Task: estimate the HSE12 result for Pt3Rh3Mg4In2 (space group P4/mmm) (1 + 1 superlattice).
Answer: calculated energy band gap 0.00 eV

Q: What does HSE06 give for tetragonal Y4Ru2Zn2BC (space group P4/mmm, tetragonal) (1/1 superlattice)?
A: The calculated energy band gap is 0.00 eV.

Q: What does HSE06 give for orthorhombic TiPdSi (space group Pnma, orthorhombic)?
A: The calculated energy band gap is 0.00 eV.

Task: estimate the LDA result for tetragonal ordered Cd0.5Hg0.5Se (space group P4/mmm, tetragonal) (3/3 superlattice).
Answer: calculated energy band gap 0.00 eV

Q: What does PBEsol give for orthorhombic Cr2Ru3Rh3Zn4 (space group Pmmm, orthorhombic) (1/1 superlattice)?
A: The calculated energy band gap is 0.00 eV.

Q: What does PBEsol+DMFT give for hexagonal PdNi3 (space group P6_3/mmc, hexagonal)?
A: The calculated energy band gap is 0.00 eV.

Task: estimate the PBEsol+DMFT result for monoclinic VFe2Pt2 (space group C2/m, monoclinic).
Answer: calculated energy band gap 0.00 eV

Q: What does optB86b-vdW give for Pt2Mo-type MoNi2?
A: The calculated energy band gap is 0.00 eV.